{"formula": "AlAs", "sg": "No. 216", "case": "boron on the aluminum sublattice at the Al-core 30° Shockley partial dislocation, Burgers vector 1/6⟨112⟩, line along ⟨110⟩, glide plane (111), core structure: glide set, with its core atoms paired along the line, one defect per 16.1 Å of line", "xc": "r2SCAN", "shortest interatomic distance to B at the core in charge state 0 [Å]": 2.12, "Löwdin charge on B at the dislocation core in charge state 0 [e]": -0.51, "distance r from the core center, most stable site, charge state 0 [Å]": 0.6, "excess Voronoi volume of its most stable site in the clean dislocation core, for charge state 0 [%]": 1.9}